Q: What does RPBE//r2SCAN+rVV10 give for the ligand transfer Cl* + Si(CH3)3(NMe2) → NMe2* + SiCl(CH3)3, which hands NMe2 to a top Hf atom (originally bonded to 4 O and 3 Cl) on m-HfO2(-111) chlorinated to 9.2 Cl per nm² (1.31 nm² cell) (remark: not checked against measurements; a far lower form of the product probably exists; includes the strain of a crowded layer)?
A: The reaction energy (from the separated reactants to the adsorbed products, before desorption) is 1.56 eV.

Q: What does r2SCAN+rVV10 give for the reaction Al(CH3)2* + H* → AlCH3* + CH4(g) (elimination from an adsorbed fragment; the group's CH3 leaves with the other site's H) at two bonded surface atoms (Al-H and N-Al(CH3)2) on AlN(10-10), otherwise clean (1.23 nm² cell) (remark: not checked against measurements; the surface rearranged as it relaxed)?
A: The reaction energy (to the separated products) is 1.19 eV, the reaction energy (to the adsorbed products, before desorption) is 0.80 eV and the desorption energy of the gaseous product is 0.39 eV.

Task: estimate the optB88-vdW//rev-vdW-DF2 result for dissociation of adsorbed HCl into Cl and H on the mixed Al/Rh-terminated (110) surface of RhAl at an O precoverage of 8.9 per nm² (1.01 nm² cell) (remark: not checked against measurements; the surface itself rearranges; an adsorbed state may be short-lived; only a state on top of the layer, and a chemisorbed one may have been missed; may include a further rebuilding of the surface).
Answer: reaction energy (each species adsorbed separately) -1.22 eV

Q: What does optB88-vdW//rev-vdW-DF2 give for the reaction Hf(CH3)(NH2)Cp2* + H* → Hf(NH2)Cp2* + CH4* on Hf/N-terminated HfN(100) (remark: this method puts whole depositions too far uphill)?
A: The reaction energy (each species adsorbed separately) is 0.01 eV.

Task: estimate the PBE0-D3(BJ) on r2SCAN+rVV10 geometries result for the reaction Si-CH3 + H2S → Si-SH + CH4 of one molecule with one Si-CH3 bond in Si30C10O55H30 supercell representing OSG (SiCOH) with 1 terminal methyl per 3 Si (at one 1.84 Å bond picked for a low transition state, with the attacked Si bonded to 3 O and 1 C, and the leaving C to 3 H and 1 Si at angles of 111°, 111° and 111° to the bond) (remark: the same calculation in r2SCAN+rVV10 missed its lab check on reaction energies; the glass is a bond-switching model).
Answer: reaction energy (from the free gas and the empty glass, with the by-product removed to the gas, negative if favourable) -0.65 eV

Task: estimate the r2SCAN+rVV10//rev-vdW-DF2 result for the surface reaction Mo(acac)2(ads) + O(ads) → Mo(CH3C(O)CHC(CH2)O)(acac)(ads) + OH(ads) on Mo(111) (acac: acetylacetonate) (remark: this method puts whole depositions too far uphill).
Answer: reaction energy (each species adsorbed separately) 0.23 eV

Q: What does ωB97M-V//r2SCAN+rVV10 give for the reaction O-SiHCl2* + OH → O-SiHCl(OH)* + Cl (ligand's substitution by a radical; following O-H* + SiHCl3 → O-SiHCl2* + HCl; the grafted Si is bonded to one O of the surface) on hydroxylated α-cristobalite SiO2(101) with 4.9 single silanols per nm² (1.63 nm² cell) (remark: not checked against measurements)?
A: The reaction energy (from the separated reactants to the separated products) is -1.15 eV, the reaction energy (from the separated reactants to the adsorbed products, before desorption) is -1.05 eV and the desorption energy of the gaseous product is -0.10 eV.

Q: What does r2SCAN+rVV10 give for the reaction W-O + NH3 → W-NH2 + H-O of one molecule with one W-O bond in WO3 in the amorphous state (at one 1.94 Å bond picked for a low transition state, with the attacked W bonded to 5 O, and the leaving O to 2 W at an angle of 105° to the bond) (remark: this method missed its lab check on reaction energies; a learned potential made the glass; other bonds change too; its cells are open ones, with large voids; the search is unsure in glasses with a metal; counted from a lower form of the glass)?
A: The reaction energy (from the free gas and the empty glass, negative if favourable) is -0.75 eV.